Task: estimate the r2SCAN+rVV10 result for Pt(MeCp)Me3 adsorbed on a free monolayer of WSe2 (coverage 0.66 per nm², intact) (remark: not checked against measurements).
Answer: adsorption energy (negative if bound) -0.56 eV

Task: estimate the r2SCAN+rVV10//rev-vdW-DF2 result for N₂ adsorbed on Ru(0001) with a precoverage of 2.9 CH₂CHCH₂ nm⁻² (1.02 nm² cell) (remark: the same calculation in rev-vdW-DF2 missed its lab check on clean surfaces).
Answer: adsorption energy E_ads (negative = bound) -0.88 eV and change in adsorbate binding energy from the clean surface (positive = weakened, negative = strengthened) -0.04 eV

Task: estimate the rev-vdW-DF2 result for adsorbed IrF₆ on Ir(211) with preadsorbed Si at 3.7 atoms/nm² (1.09 nm² cell) (remark: this method missed its lab check on clean surfaces; it may split as it lands).
Answer: adsorption energy E_ads (negative = bound) -4.00 eV

Q: What does RPBE//rev-vdW-DF2 give for adsorbed TaF₅ on the aluminum-terminated (110) surface of Al₃Ta already bearing 2.9 C₂H₅ per square nanometer (1.4 nm² cell) (remark: the same calculation in rev-vdW-DF2 missed its lab check on clean surfaces)?
A: The adsorption energy E_ads (negative = bound) is -0.65 eV and the change in adsorbate binding energy from the clean surface (positive = weakened, negative = strengthened) is 0.23 eV.

Q: What does rev-vdW-DF2//r2SCAN+rVV10 give for Zr(NEtMe)4 adsorbed on bare β-Si3N4(0001) (coverage 0.67 per nm², intact) (remark: not checked against measurements; partly dissociated, with a bond stretched by over 18%; the surface is metastable, as it has a lower form)?
A: The adsorption energy (negative if bound) is -7.55 eV.

Q: What does r2SCAN+rVV10//rev-vdW-DF2 give for Si₂Cl₆ adsorbed on the Co/Si-terminated (100) surface of CoSi precovered with 2.6 Me-amd per nm² (1.56 nm² cell, Me-amd: N,N'-dimethylacetamidinate) (remark: the same calculation in rev-vdW-DF2 missed its lab check on clean surfaces; the slab's lower magnetic state isn't used)?
A: The adsorption energy E_ads (negative = bound) is -1.48 eV.

Q: What does rev-vdW-DF2 give for dicobalt hexacarbonyl tert-butylacetylene adsorbed on clean Ta(110) (coverage 0.81 per nm², intact) (remark: the same calculation in r2SCAN+rVV10 missed its lab check; partly dissociated, with a bond stretched by over 18%; at best metastable, as a reacted form is lower in r2SCAN+rVV10)?
A: The adsorption energy (negative if bound) is -10.53 eV.

Q: What does optB88-vdW//rev-vdW-DF2 give for SiF₄ adsorbed on Si-terminated IrSi(011) (axes b < a < c) precovered with 5.1 Cl per nm² (1.57 nm² cell) (remark: the same calculation in rev-vdW-DF2 missed its lab check on clean surfaces)?
A: The adsorption energy E_ads (negative = bound) is -0.31 eV and the change in adsorbate binding energy from the clean surface (positive = weakened, negative = strengthened) is 0.00 eV.

Q: What does r2SCAN+rVV10 give for O₂ on the fluorinated (111) surface of bixbyite In₂O₃ carrying 10.1 F atoms per nm² (coverage 0.56 per nm², intact) (remark: not checked against measurements; one of several forms of this termination)?
A: The adsorption energy (negative if bound) is -0.30 eV.

Q: What does HSE06-D3//r2SCAN+rVV10 give for pyridine adsorbed on Ge(100)-(2×1), with one SH and one H on each dimer, and every SH on the same side of the row (coverage 0.78 per nm², intact) (remark: not checked against measurements; at best metastable, as a reacted form is lower in r2SCAN+rVV10)?
A: The adsorption energy (negative if bound) is -0.67 eV.

Q: What does optB88-vdW//rev-vdW-DF2 give for adsorbed H₂O on Mo(321) with preadsorbed I at 6.3 atoms/nm² (1.11 nm² cell) (remark: the same calculation in rev-vdW-DF2 missed its lab check on clean surfaces)?
A: The adsorption energy E_ads (negative = bound) is -0.64 eV and the change in adsorbate binding energy from the clean surface (positive = weakened, negative = strengthened) is 0.21 eV.

Task: estimate the RPBE//rev-vdW-DF2 result for cyclo[CH₂CH₂CH₂CH₂CH₂CH₂CH₂CH₂]* on Pt(111) (remark: the same calculation in rev-vdW-DF2 missed its lab check).
Answer: adsorption energy E_ads (negative = bound) 0.46 eV and E_f (vs. CH₄(g), H₂(g)) 7.25 eV